First-principles data

Calculations on the (0001) surface of NaC6 (P6/mmm) with r2SCAN yield a surface energy γ of 0.16 J/m².

Calculations on rhombohedral Pd3B2 (R-3c, no. 167) (spin-orbit: if heavy) with linear response in r2SCAN yield a total EPC strength of 0.31.

Calculations on SmS2 (Immm) with r2SCAN (remark: 4f moments left out) yield a net magnetic moment μ of 0.00 μB/atom.

Calculations on tetragonal KMo4O6 (P4/mbm, no. 127) with r2SCAN yield a minimum principal-axis plasma energy ħω_p,min of 1.19 eV, a ratio of the second-largest to the largest principal plasma energy of 0.34, a fraction of incident solar radiation absorbed by a flat surface of 66 %, a light transmittance τv of a layer of thickness 200 nm under daylight illumination of 0.00 %, a LSPR quality factor −ε′/ε″ (λ = 555 nm) of 0.00 and a reflectivity R(λ = 555 nm) of 35 %.

With PET-OMat, anharmonic (SCPH), on a structure that the potential relaxed and DFT didn't, we obtain for CsFeO2 (Fd-3m) (temperature: 300) a lowest static phonon frequency in the supercell at 300 K (SCPH, machine-learned potential) of -55 cm^-1, a static ω of the softest cell-doubling phonon (T = 300 K, SCPH, ML potential) of -55 cm^-1, a lattice anharmonicity σ for thermal plus zero-point displacements at 300 K by SCPH with a machine-learning force field of 0.42 and a MLIP-based SCPH anharmonicity σ at T = 300 K excluding zero-point fluctuations of 0.46.

With r2SCAN+rVV10, we obtain for RbGeH3 (R3m) a crystallographic density Dx of 3.07 g/cm3, an E_hull (compound itself excluded from the hull) of 35 meV/atom and an atomisation energy per atom of 2.55 eV per atom.

Calculations on orthorhombic Cs2BeGeTe4 (Fddd, no. 70) with r2SCAN yield an electronic dielectric permittivity εel (r2SCAN meta-GGA) of 4.93.

With r2SCAN, we obtain for monoclinic Hf2Nb9Tc (C2/m, no. 12) a formation energy of -0.08 eV per atom.

Calculations on Pb5TeS4 (I4/m) with r2SCAN yield a formation energy of -0.60 eV per atom.

With Boltzmann equation in r2SCAN, we obtain for ZrTiRu2Rh2Al2 (I-42d) (remark: without scattering by electrons) a κL anisotropy (max/min) at 300 K from the r²SCAN phonon BTE of 1.12, a lowest principal lattice thermal conductivity at 300 K from the phonon Boltzmann equation with r2SCAN force constants of 16.44 W/mK and a κl,avg at T = 300 K (r²SCAN) of 17.7 W/mK.

With DD-RSH-CAM with spin-orbit coupling, we obtain for monoclinic CuCdBS3 (Cc, no. 9) a computed Eg^dir − Eg (DD-RSH-CAM) of 0.23 eV.

Calculations on the (110) surface of Ba8Au4AsP3 (Pm-3m) with r2SCAN+rVV10 yield a surface energy γ of 0.70 J/m².